Computed values

| Compound | Space group | System | Functional | Result |
|---|---|---|---|---|
| O3 Sr1 Ta1 | Pnma, orthorhombic | (0 0 1) facet | r²SCAN | surface energy per unit area 1.31 J/m^2 |
| MgCd4O5 | I-4 | - | HSE | HSE06 Fermi surface complexity factor for electrons 0.9; minimum eigenvalue of the electron effective mass tensor at the HSE06 level 0.23 m_e; largest principal electron effective mass (HSE06) 0.24 m_e; assured Fermi surface complexity factor for electrons from HSE06 0.9; assured m*$_{DOS}$,e (HSE06) 0.23 m_e |
| Pd4Sb | I4/m | - | r²SCAN | E$_{f}$ -0.34 eV atom⁻¹ |
| Ca1 Lu2 Te6 Zr1 | C2/m, monoclinic | - | G0W0 with spin-orbit coupling | calculated band gap E$_{g}$ 0.94 eV |
| Cd3 S1 Se2 | Immm, orthorhombic | - | r²SCAN+rVV10 | calculated band gap E$_{g}$ 0.07 eV |
| Zn3Mo2O9 | P21/m | - | HSE | E$_{f}$ -1.80 eV atom⁻¹ |
| MnOs2 | P2/m | (001) surface | r²SCAN | surface energy per unit area 2.91 J/m^2 |
| Al1 As3 Ba3 | Cmce, orthorhombic | - | HSE | calculated smallest valence-to-conduction band separation at the same k-point 1.30 eV |